Simulation summary

At the r2SCAN with HSE06 band edges level, chlorine incorporated on the oxygen sublattice in Ca2TiO4 (space group Pnma) (Wyckoff 8d, x = 0.16, y = 0.54, z = 0.28) shows a (+/0) defect level above the top of the valence band of 4.39 eV, a (+/0) defect level below the bottom of the conduction band of 1.44 eV, a (0/-) defect level above the top of the valence band of 5.37 eV and a (0/-) defect level below the bottom of the conduction band of 0.46 eV. At the r2SCAN meta-GGA level, the (10-10) face of LiMg(NH3)2(BH4)3 (space group P63/m) (terminated by 2 H, with H beneath) shows a change in distance of the outermost H atoms from the slab midplane on relaxation of 0.16 Å. According to r2SCAN+rVV10, the (110) surface of Cs2Ge2Se5 (space group C2/c) (ending in Cs over Se and 2 Se) has a surface energy γ of 0.2 J/m2. According to r2SCAN meta-GGA, the (11-21) face of Sr3ZnNb2O9 (strontium zinc niobate) (space group P-3m1) (terminated by O (out of NbO2), with SrO, NbO (out of NbO2) and SrO beneath, from the bulk band edges) has an E_vac − E_VBM of 5.4 eV. According to r2SCAN meta-GGA, the (111) surface of half-Heusler YNiBi (space group F-43m) (ending in Y over Ni) has a work function Φ of 3.1 eV. According to r2SCAN meta-GGA, the (1 0 0) face of Zn5TeSe4 (space group I-4m2) (Zn5TeSe4-terminated, with Zn5TeSe4 beneath) has a surface energy γ of 0.4 J/m2. According to HSE06 hybrid DFT, phosphorus incorporated on the nitrogen sublattice in 4H-aluminium nitride (2a (0, 0, 0.31)) (remark: further charges may be stable) has a (3+/+) defect level above the top of the valence band of 0.28 eV, a (3+/+) defect level below the bottom of the conduction band of 5.03 eV, a (+/0) defect level above the top of the valence band of 0.95 eV and a (+/0) defect level below the bottom of the conduction band of 4.36 eV. At the r2SCAN meta-GGA level, the (1 1 0) face of TaW (space group Cmmm) (terminated by half a plane of W, with Ta beneath) shows a work function Φ of 4.4 eV. At the r2SCAN+rVV10 level, the (10-11) face of Ba5Bi3 (space group P63/mcm) (terminated by half a plane of Ba, with Bi, Ba, BaBi, Ba, Bi, 2 Ba and Bi beneath) shows a work function Φ of 2.6 eV. According to r2SCAN meta-GGA, the (10-10) surface of GdCuO2 (space group P63/mmc) (ending in CuO2 over 2 Gd) has a magnetization integrated within the sphere around each topmost Gd atom of 6.81 Bohr magnetons. According to r2SCAN with HSE06 band edges, antimony incorporated on the tellurium sublattice in YAlTeO6 (space group P-31c) (remark: further charges may be stable) has a number of singly occupied orbitals in the 0 charge state of 1 and a number of singly occupied orbitals in the -1 charge state of 0.00. At the PBE0 level, Si vacancy in ZrSiO4 (space group I41/amd) (remark: the host may rearrange around v_Si(-1); v_Si can rearrange into a lower defect) shows a metastable (-/2-) defect level above the top of the valence band of 3.66 eV. According to r2SCAN+rVV10 with HSE06 band edges, fluorine incorporated on the sulfur sublattice in BaLaAuSeS2 (space group Cmcm) (remark: further charges may be stable) has a (+/-) defect level above the top of the valence band of 1.46 eV and a (+/-) defect level below the bottom of the conduction band of 0.97 eV. At the r2SCAN with HSE06 band edges level, interstitial K in KSc2F7 (space group Cmmm) (remark: further charges may be stable) shows a no-phonon line energy for hole trapping by the defect in charge state 0 of 6.82 eV, a reorganisation energy λ for hole capture by a centre of charge 0 of 1.49 eV, an average phonon energy ⟨ħω⟩ for hole trapping at a defect of charge 0 of 64 meV, a lower-bound estimate of the Huang–Rhys parameter S for hole trapping in charge state 0 of 23.3, a classical activation energy for non-radiative capture of a hole by the defect with charge 0 of 4.78 eV and a luminescence band maximum for radiative capture of a hole by the defect with charge 0 of 5.33 eV. At the r2SCAN meta-GGA level, the (1 1 1) face of In8IrO8 (space group Fm-3m) (terminated by 3 O, with 4 In beneath) shows a change in distance of the outermost O atoms from the slab midplane on relaxation of -0.07 Å. At the r2SCAN with HSE06 band edges level, C on O's site in Sr3P6O6N8 (space group P-3) shows a (-/2-) defect level above the top of the valence band of 3.59 eV and a (-/2-) defect level below the bottom of the conduction band of 2.42 eV.